Computed values

formula  symmetry  case  functional  remark  result  experiment
MoV  Pmmn  -  vdW-DF3-opt1  -  density of states within about 0.2 eV of the Fermi level 0.820 states/eV per atom  -
Zn2TiO4 (dizinc titanate)  Fd-3m  -  HISS  -  theoretical widest gap near the Fermi level 6.098 eV; theoretical gap between filled and empty levels 6.098 eV  optical gap = 3.44 eV (cubic inverse spinel, direct Tauc plot, phase assigned within multiphase powder, diffuse reflectance Tauc plot)
S10Sn3V2  C2/m  nanosheet, 2 layers  r2SCAN+D3(BJ)  -  net magnetic moment 0.13 μB/atom  -
Co5FeZr6  Cmmm  -  r2SCAN+rVV10  -  formation energy -0.30 eV/atom  -
ordered La4PtSeTe0.5S1.5  C2/m  -  r²SCAN  -  density 6.940 g/cm³; mean distance to the nearest neighbour 2.968 Å; lattice constant a 14.99 Å; lattice constant b 8.470 Å; lattice constant c 8.639 Å; β of the conventional cell 124.8 °  -
Ag8Al  I4/mmm  (001) surface, 6.1 Å film  HISS  doubtful: the k-mesh, or the interpolation on it, may be too coarse  density of states within about 0.2 eV of the Fermi level 0.255 states/eV per atom  -
Zr7P4  P-1  Se substituting for P (site 4 of 4), 1 in 16  SOGGA  doubtful: it includes the strain energy of another functional's geometry  substitution energy 0.44 eV  -
AuInTe2  Pccm  nanosheet, 2 layers  r2SCAN+rVV10  -  ionization energy 5.55 eV  -